Calculated properties

At the one-shot HSE06 on r2SCAN+rVV10 orbitals and geometries level, an m-Hf0.5Zr0.5O2 (010) slab in vacuum (P21/c, 6 cation layers) (strained +3% along both in-plane axes, Hf and Zr on alternating atomic planes, nothing adsorbed) (remark: not checked against measurements; the k-mesh can miss a band edge) shows an IP (average of both sides) of 8.70 eV and an Eea averaged over the two sides of 3.58 eV.
At the r2SCAN on r2SCAN+rVV10 geometries level, a Ti atom (in Cl3Ti; bonded to 3 Cl, and to 3 Ag of the surface) of the adsorbed product of the step TiCl4 → TiCl3* + Cl* on clean Ag(111) (surface coverage 0.87 nm⁻²) (remark: the product may have lower forms) shows a Bader effective charge of titanium in the ground state of 1.74 e, a Bader charge on core-ionised Ti, counting the hole's positive charge of 1.38 e and a screening electrons gained by the adsorbate with the core hole (Bader count, which overstates charge transfer) of 1.23.
According to PBEsol, the band of the symmetric C-H stretch of CH2 bonded to C and N (mixed with the symmetric C-H stretch of CH3 bonded to C; 2 modes per cell) at the reacting site after the step O-SiMe3* + SiH2(NEt2)2 → O-SiH2(NEt2)* + SiMe3(NEt2) (earlier: SiMe3(NMe2) binds at O-H and loses NMe2 as HNMe2) on α-cristobalite SiO2(101) with 4.9 single silanols per nm² (1.6 nm² cell) (remark: such values missed their lab check in r2SCAN+rVV10; the product may have lower forms) has an intensity-weighted average harmonic wavenumber of 2951 cm-1.
According to r2SCAN-D4/SMD//B3LYP-D4 with 12 explicit outer waters, the aqueous equilibrium [Sr(H2O)9]²⁺ + Br⁻ ⇌ [SrBr(H2O)7]⁺ + 2 H2O (remark: the same calculation in ωB97M-V/SMD missed its lab check; the method's mean absolute error on like measurements is 2.9 log units) has a log stability constant (log₁₀ K) at 25 °C of -1.3.
According to RPBE ΔSCF on r2SCAN+rVV10 geometries, a C atom (bonded to O and Co, and to Ir of the surface; one of 4 alike) of intact adsorbed dicobalt hexacarbonyl tert-butylacetylene on clean Ir(111) (surface coverage 0.63 nm⁻²) (remark: its lab check passed, but had no case like this; partly dissociated, with a bond stretched by over 18%; at best metastable, as a reacted form is lower) has an EB(C 1s) (EF = 0, calibrated to one experimental line) of 285.55 eV.
According to r2SCAN+rVV10, an F atom (bonded to 2 Hf of the surface) of reacted BF3 (split into BF2 (on Hf and O) and F (on Hf)) on clean monoclinic HfO2(001) surface (surface coverage 0.95 nm⁻²) (remark: the surface is metastable, as it has a lower form; other products may be lower) has a shortest F–Hf bond length to the surface of 2.06 Å, a d_max(F–Hf) to the surface of 2.19 Å and a z − z(top heavy atom of the adsorbate-free surface) of 0.3 Å.
According to PBEsol, the band of the Ge-H stretch of GeH bonded to three Si (one mode per cell) at the reacting site before the step H* + H* → H2(g) (at an adatom and the nearest rest atom (Si-H and Ge-H)) on otherwise clean Si(111)-2×2 with adatoms (1.5 nm² cell) (remark: not checked against measurements) has an infrared intensity per cell for polarization perpendicular to the surface of 9.5 km/mol.
According to r2SCAN+rVV10 + harmonic transition-state theory on rescaled r2SCAN geometries and vibrations, N hopping between interstitial positions in gold [Fm-3m] (remark: the same calculation in r2SCAN missed its lab check on diffusivities) has a log10 diffusivity (m²/s, T = 100 °C) of -15.3, a log10 diffusivity (m²/s, T = 400 °C) of -11.3, a log10 diffusivity (m²/s, T = 800 °C) of -9.4, an activation energy for diffusion from the Arrhenius slope at 400 °C of 0.68 eV and a common logarithm of the diffusion frequency factor D₀ in m²/s at 400 °C of -6.2.
At the r2SCAN+rVV10 level, NF3 on clean InP(110) (adsorbed without dissociation, 0.68/nm²) (remark: this method missed its lab check; at best metastable, as a reacted form is lower in r2SCAN+rVV10) shows an adsorption energy, negative when adsorption is favourable of -0.27 eV.
At the r2SCAN level, an O atom (bonded to 2 In, 1 Ga and 2 Zn at 1.97 to 2.58 Å) in a-InGaZnO (In:Ga:Zn = 2:1:3) (defect-free, melt-quenched sample 6) (remark: such values missed their lab check; a learned potential made the glass) shows a C_Q (e²qQ/h) of ¹⁷O of 1.75 MHz and an electric-field-gradient (EFG) asymmetry η of 0.57.
According to r2SCAN on HSE06 geometries, a nearest-neighbor Ga_As–N_As pair in zinc-blende gallium(III) arsenide (charge +1, spin 1/2, about C1 symmetry, nucleus: N with 4 Ga at 2.03 to 2.07 Å, part of the defect, 3.99 Å from the atom with the most spin) (remark: in a test radical the isotropic part was over 25% off the all-electron value) has an isotropic hyperfine parameter A_iso of ¹⁴N of -0.14 MHz and an axial part b of the ¹⁴N hyperfine interaction (A∥ = a_iso + 2b) of 0.32 MHz.
According to binary-encounter-Bethe (BEB) theory on Hartree-Fock orbitals with an ωB97M-V threshold, gaseous CrCp(OH) (name: (cyclopentadienyl)(hydroxo)chromium) (remark: not checked against measurements) has a peak value of the total electron ionisation cross-section Q_ion of 15.6 Å² and an electron kinetic energy at the ionisation cross-section peak (E_peak) of 80 eV.
According to RPBE//rev-vdW-DF2, Al(acac)I adsorbed on Al/Cu-terminated θ-CuAl2(101) (acac: acetylacetonate) (remark: the same calculation in rev-vdW-DF2 missed its lab check) has a formation energy (reference states: Al(s), CH4(g), H2O(g), HI(g), H2(g)) of 3.77 eV.
At the HSE06 level, a nearest-neighbor Fe_Ga–Li_Ga pair in wurtzite gallium(III) nitride [P6_3mc] (charge -1, spin 3, about Cs symmetry, nucleus: Ga with 4 N at 1.90 to 1.98 Å, 3.15 Å from the atom with the most spin, mean of 2 alike) (remark: a state with opposed spins is lower; not HSE06's ground state; the isotropic part lacks core polarization) shows a ⁶⁹Ga principal hyperfine coupling constant (smallest in magnitude) of 10.0 MHz, an intermediate-magnitude principal value of the ⁶⁹Ga hyperfine tensor of 10.6 MHz and a ⁶⁹Ga principal hyperfine coupling constant (largest in magnitude) of 14.0 MHz.
At the HSE06 level, a nearest-neighbor C_Si–Ge_Si pair in β-trisilicon tetranitride (charge -1, spin 1/2, about C1 symmetry, nucleus: Si with 4 N at 1.73 to 1.77 Å, 2.99 Å from the atom with the most spin) (remark: the isotropic part lacks core polarization) shows an A_iso(²⁹Si) of -75.0 MHz and a ²⁹Si anisotropic hyperfine parameter b (with A∥ = a + 2b) of -4.17 MHz.
According to r2SCAN, K on Zr's site in amorphous Ru50Zr50 (mean over sites) (remark: a learned potential made the glass) has a K Bader charge of 0.56 e, a Bader atomic volume of K of 15.2 Å³, a magnetic moment on K of 0 Bohr magnetons and a d_min(K–X), X = any neighbouring atom of 3.02 Å.
At the HSE06 level, a nearest-neighbor N_O–Zn_Ga pair in beta-gallia [C2/m] (charge +2, spin 1, on the Ga site with 4 O at a mean 1.84 Å and the O site with 3 Ga at a mean 1.91 Å, about C1 symmetry, nucleus: O with 2 Ga at 1.81 to 1.89 Å and 1 Zn at 1.86 Å, 2.96 Å from the atom with the most spin) (remark: the ground state is unsure) shows an oxygen-17 hyperfine interaction tensor eigenvalue closest to zero of -2.56 MHz, an oxygen-17 hyperfine interaction tensor eigenvalue with the middle absolute value of -2.68 MHz, a largest-magnitude principal value of the ¹⁷O hyperfine tensor of -9.42 MHz and a core correction A1c to the ¹⁷O Fermi-contact hyperfine coupling of 1.58 MHz.
According to DD-PBE0 on HSE06 geometries, Ge on Al's site next to La on Al's site in alpha-Al2O3 [R-3c] (charge +2, spin 1/2, about C1 symmetry, nucleus: Ge with 6 O at 1.87 to 1.94 Å, part of the defect, 5.34 Å from the atom with the most spin) has a ⁷³Ge quadrupolar coupling constant of -5.30 MHz and a N↑ − N↓ in the atom's Voronoi cell of 0.000 electrons.
At the r2SCAN level, an N vacancy with added 2 F near the interface of Al2O3 on GaN(0001) (0.9 Å into the GaN from interface 2, the N face, (000-1), of GaN against Al2O3) (remark: one site in one model; includes a wider rearrangement of the stack; its depth differs with its charge; not checked against measurements) shows a binding energy (positive if bound) relative to 2 separate atoms of interstitial F 5.1 Å into the GaN (Fermi level at mid-gap of GaN) of 7.83 eV and a binding energy (positive if bound) relative to 2 separate atoms of interstitial F 5.1 Å into the GaN (Fermi level at the CBM of GaN) of 5.47 eV.
According to ωB97M-V/SMD//B3LYP-D4 with 12 explicit outer waters, aqueous-phase [Zr(C6H8N3O2)(OH)3(H2O)] (capped octahedral, singlet, ligand bound by 1 amine N, 1 carboxyl O and 1 ring N, protonated at ring N; ligand, in any protonation state: L-histidinate) has a total outer-water charge (IAO) of -0.21 e.
At the r2SCAN level, an extra Ca atom in amorphous Ga2O3 (charge +2, Fermi level at mid-gap, mean over cells' lowest sites) (remark: not checked against measurements; a learned potential made the glass) shows a solution energy relative to bulk Ca of -5.83 eV and a solution energy relative to a free calcium atom of -7.94 eV.
According to rev-vdW-DF2 on r2SCAN+rVV10 geometries, the reaction S-S + NH3 → S-NH2 + H-S of one molecule with one S-S bond in amorphous GeS2 (at one 2.05 Å bond picked for a low transition state and for a low product, with the attacked S bonded to 1 S and 1 Ge, and the leaving S to 1 S and 1 Ge at an angle of 104° to the bond) (remark: the same calculation in r2SCAN+rVV10 missed its lab check on reaction energies; a learned potential made the glass; other bonds change too) has a reaction energy relative to the gas-phase molecule and the pristine glass (negative = exothermic) of -0.31 eV.
At the r2SCAN level, an O atom (bonded to 2 In and 2 Ga; to 2 In and 1 Ga without the defect; 2.38 Å from the defect) at an O vacancy holding one H (charge -1; as H on metal; the missing O was bonded to 1 In and 2 Ga; nearest metals Ga at 1.5 Å, In at 1.6 Å, Ga at 2.3 Å, Ga at 3.3 Å and In at 3.4 Å) in amorphous In-Ga oxide (In:Ga = 1:2) (remark: not checked against measurements; a learned potential made the glass; metals trap two of the electrons, and in HSE06 such forms are almost never as stable as charge +1; without the cell's charged background, about 0.2 eV higher per unit of positive charge; with the core hole its sign may differ) shows an initial-state O 1s binding energy relative to the average for oxygen in the defect-free film of 0.11 eV and an initial-state contribution to the O 1s binding energy shift, referenced to the same atom with no defect present of 0.05 eV.
At the HSE06 level, an O atom (bonded to 2 Al at 1.68 to 1.70 Å with an angle of 164°; 3.0 Å from the defect's centre; 4.8 Å into the amorphous Al2O3 from the interface) at an O vacancy with added 2 H (charge 0; 2.2 Å into the amorphous Al2O3 from the interface) in a stack of a-Al2O3-coated a-SiO2 (remark: one small model of the interface) shows an IAO partial charge on O in the ground state of -0.94 e.